- MgTe [F-43m, no. 216]: PBEsol (remark: without LO-TO splitting) highest zone-center phonon 238 cm⁻¹; vs experimental value: MgTe (phase not stated): zone-centre TO phonon = 235 cm⁻¹ (300 K, Raman spectroscopy)
- Zn2InAl3O8 [Cm], +1% uniaxial strain along [100]: PBEsol+D3(BJ) (remark: doubtful) hole mass (harmonic mean over directions) 2.160 m_e
- HfZrO4 [Pmmn, no. 59]: r2SCAN+D3(BJ)-ATM shear modulus (Hill average) 69.66 GPa, Young's modulus (Hill average) 187.3 GPa, Poisson's ratio (Hill average) 0.344, longitudinal speed of sound in a polycrystal 5.943 km/s, transverse speed of sound in a polycrystal 2.897 km/s
- SnSi3O8 [Cmmm], +1% biaxial strain in the (001) plane: LDA calculated smallest direct gap 2.757 eV
- Cr3Fe3Ga2 [Amm2, no. 38]: PBEsol density of states within about 0.2 eV of the Fermi level 0.931 states/eV per atom, spin polarisation near the Fermi level 27.42 %, largest spin moment on one atom 1.848 μB
- Zr3TiSi4 [Pm, no. 6], uniaxial strain ε = -3% along [010]: PBEsol calculated band gap 0.00 eV
- InN, (10-10) plane strained biaxially by +2%: PBEsol energy relative to the unstrained cell 8.007 meV/atom, mean in-plane stress, positive in tension 4.271 GPa
- Ga4AlP5 [Cm, no. 8], (001) plane strained biaxially by -1%: PBE longest distance from Ga to its first shell of neighbours 2.382 Å, strain normal to the (001) plane 0.704 %